Simulation summary

| crystal | symmetry | theory | formation enthalpy [eV per atom] |
|---|---|---|---|
| Zr-Pd-Sn compound ZrPdSn | F$\bar{4}$3m, cubic | DFT (PBEsol) | -0.84 |